Computed values

FeCo2Ge2 in Pmma, (101) surface, ending in half a plane of Ge over FeCo by r²SCAN => work function 4.39 eV
K5AgO2S in P4/mmm, Sr on Ag's site by HSE => transition level above valence band (+1/0) 2.05 eV, transition level below conduction band (+1/0) 0.88 eV
CuC3NH4I in P-1, I vacancy (V_{I}) by r²SCAN+rVV10 with HSE06 band edges (remark: further charges may be stable) => transition level above valence band (+1/-1) 1.65 eV, transition level below conduction band (+1/-1) 0.38 eV
LiZnN in F-43m, (311) surface, ending in half a plane of Li over Zn, from the bulk band edges by HSE => electron affinity 1.90 eV
AlAuSe2 in P4_2/m, (101) face, outermost layer Se, subsurface AlSe by r²SCAN+rVV10 => outer atoms move out from slab middle (Se) 0.33 Å
C15 LaMg2 in Fd-3m, (111) surface, ending in half a plane of La over 3 Mg by r²SCAN => work function 2.96 eV
SiP in R-3m, (0001) face, outermost layer P, subsurface Si, from the bulk band edges by HSE => ionization potential 5.27 eV
Os2Mg4LiH13 in P6_3/mmc, Mg-on-Li antisite defect (Mg_{Li}) by r²SCAN with HSE06 band edges (remark: further charges may be stable) => zero phonon line (hole capture at charge 0) 4.20 eV, relaxation energy (hole capture at charge 0) 0.60 eV, mean phonon energy (hole capture at charge 0) 61 meV, lower bound on the Huang Rhys factor (hole capture at charge 0) 9.8, classical barrier to nonradiative capture (hole capture at charge 0) 5.34 eV, emission peak if radiative (hole capture at charge 0) 3.59 eV
HfAg3F7 in Cm, F vacancy (V_{F}), Wyckoff position 4b at (0.36, 0.19, 0.86), most favourable chemical potential limit for the defect by r²SCAN with HSE06 band edges (remark: further charges may be stable) => formation energy with Fermi level at valence band top (charge +1) -1.05 eV
SiAs4Se8 in F-43m, Se-on-As antisite defect (Se_{As}) by r²SCAN+rVV10 with HSE06 band edges => unpaired electrons (charge +1) 0.00, unpaired electrons (charge 0) 1, unpaired electrons (charge -1) 0.00
zincblende InP in F-43m, Be–Se complex (Be_{In}–Se_{P}) by r²SCAN => lowest energy found relative to the nearest pair (charge 0, 4.9 Å apart) 0.16 eV
hexagonal Mn3Ge, (10-10) face, outermost layer MnGe, subsurface 2 Mn by r²SCAN => tensile surface stress averaged over directions 0.6 N/m
MoK2O3S in C2/m, (100) face, outermost layer K, subsurface O by r²SCAN => surface energy 0.27 J/m²
orthorhombic perovskite VCaO3, neutral Ca vacancy (Vac_{Ca}), calcium-rich environment by r²SCAN+U => formation energy 6.12 eV
BaFe2(P2O7)2 in P-1, (001) surface, ending in half a plane of Ba over O by r²SCAN+U => surface energy 0.63 J/m²
ReSr2LiN4 in P2_1/m, (10-2) face, outermost layer SrN (out of Sr2N), subsurface Sr (out of Sr2N) and N by r²SCAN => outer atoms move out from slab middle (N) -0.11 Å, outer atoms move out from slab middle (Sr) -0.21 Å
HgZnS2 in P-4m2, Hg on Zn's site, in the growth that favours it most by r²SCAN with HSE06 band edges => formation energy with Fermi level in mid gap 0.09 eV
AgInSeS in Cc, Er on Ag's site, in the growth that favours it most by r²SCAN+rVV10 with HSE06 band edges (remark: further charges may be stable) => formation energy with Fermi level in mid gap 1.77 eV
WO3 in Pbcn, self-trapped electron by r²SCAN (remark: no self-trapped carrier was found) => trapping energy 0.00 eV
chalcopyrite CuBSe2 in I-42d, substitutional Br on the Se site (Br_{Se}) by r²SCAN with HSE06 band edges => emission width at 300 K (hole capture at charge 0) 0.26 eV
TaAgO3 in R-3c by r²SCAN => nearest neighbours (Ta–O) 1.99 Å, nearest neighbours (Ag–O) 2.44 Å
rock-salt CrN in Fm-3m, (311) surface, ending in half a plane of N over Cr by r²SCAN => surface energy 2.76 J/m²
VInO4-I by r²SCAN => theoretical least direct gap 3.46 eV
ordered Mg0.5Cd0.5Te in Pm, (10-1) face, outermost layer half a layer of Cd, subsurface 2 Te, from the bulk band edges by HSE => ionization potential 5.92 eV